Computed values

| crystal | space group | case | theory | remark | result |
|---|---|---|---|---|---|
| In2GaP2Sb | I-4m2 | (100) surface, 6.3 Å film | r²SCAN | - | average nearest-neighbor distance 2.515 angstrom; film thickness (nucleus to nucleus) 5.192 angstrom; separation of the closest pair of atoms 2.361 angstrom |
| ε-VPO5 | Cc | Ge incorporated on the P sublattice (Ge_P), 1 out of 4 | LAK | - | total spin magnetic moment of the cell 1 μ_B; maximum local spin moment 0.297 μ_B |
| Ti3Se4 | P63/m | N substituting for Se (6-fold site), 6.25% N | OFR2 | - | electronic DOS in a window of about ±0.4 eV centered on the Fermi energy 0.610 states/eV per atom |
| Sr4Si3GeF4 | Pm | - | GW (G0W0@r2SCAN) | - | calculated band gap Eg 1.19 eV |
| eulytite (Bi4Si3O12) | - | B incorporated on the Si sublattice (B_Si), 1 out of 6 | r2SCAN+D3(BJ)-ATM | doubtful: the moment doesn't fit the electron count, so bands are partly filled on this k-mesh | total spin magnetic moment of the cell 0.766 μ_B; maximum local spin moment 0.069 μ_B |
| Mg3GaAlN4 | Cc | Co incorporated on the Al sublattice (Co_Al), 1 out of 4 | LDA | - | total spin magnetic moment of the cell 4 μ_B; maximum local spin moment 2.437 μ_B |
| In6P2As3Sb | P3m1 | neutral Sb-on-In antisite (Sb_In) (site 3 of 6), 36-atom supercell, elemental reference states | PBEsol | doubtful | formation energy 0.10 eV |
| Hf3CuZn8 | Cm | - | optB88-vdW | - | electronic DOS in a window of about ±0.4 eV centered on the Fermi energy 0.602 states/eV per atom |